Computed values

Hf₃Pd₂CuAl₃ (space group P6̄2m) / r2SCAN / shear modulus: 53 GPa / Young's modulus: 143 GPa
LaRhSb (space group Pnma) / r2SCAN / shear modulus: 37 GPa / Young's modulus: 99 GPa
TaN (space group P-62m) / PBE / shear modulus: 184.9 GPa / Young's modulus: 462 GPa [observed: Young's modulus = 575.65 GPa (ε, 293 K)]
FeCoNi₂Al₄ (space group P4/mmm) / r2SCAN / shear modulus: 108 GPa / Young's modulus: 265 GPa
LiHgPO4 (space group P-421m) / r2SCAN+rVV10 / shear modulus: 29 GPa / Young's modulus: 80 GPa
V₂AlB₆ (space group P6/mmm) / r2SCAN / shear modulus: 209 GPa / Young's modulus: 496 GPa
Fe₂BP₃O₁₂ (space group P6₃/m) / r2SCAN+U / shear modulus: 47 GPa / Young's modulus: 117 GPa
Ce₂GdSi₆ (space group P6/mmm) / r2SCAN / shear modulus: 42 GPa / Young's modulus: 110 GPa
LaCr₂Si₂C (space group P4/mmm), treated as non-magnetic / r2SCAN / shear modulus: 117 GPa / Young's modulus: 283 GPa
Pt6Al2Si (space group P-62m) / r2SCAN / shear modulus: 46 GPa / Young's modulus: 129 GPa
SrRu₆BAs₃ (space group P6̄m2) / PBE / shear modulus: 76 GPa / Young's modulus: 201 GPa
SrCo₂V₂O₈ (space group I4₁cd) / r2SCAN+U / shear modulus: 45 GPa / Young's modulus: 117 GPa